Formula, Case, Theory, Remark, Result
clean hexagonal La₂O₃(0001) surface, "top La atom (originally bonded to 6 O) carrying 3 HCOO (the surface has 3 H on its O atoms), surface unit cell of 1.20 nm²", r2SCAN+rVV10, -, Bader charge of the La atom 2.17 e; total Bader charge of the ligands -2.50 e; outward displacement of the La atom 0.17 Å; length of the La atom's shortest bond to the surface 2.33 Å; number of the La atom's remaining bonds to the surface 5
La on Ti's site in a stack of monoclinic HfO2(010) between TiN(001) electrodes, "1.0 Å from the electrode's outer plane at interface 1, at a site bonded to 5 N + 1 O, 9.4×10¹³ per cm²", HSE06, one site in one model, Bader charge of the La atom 1.99 e
4H-SiC, "La incorporated on the C sublattice, site 2b, first coordination shell 4 × Si, average site–Si distance 1.88 Å", r²SCAN, -, Bader charge of the La atom (defect charge +4) 1.50 e; Bader charge of the La atom (defect charge 0) 1.30 e; Bader charge of the La atom (defect charge -1) 1.30 e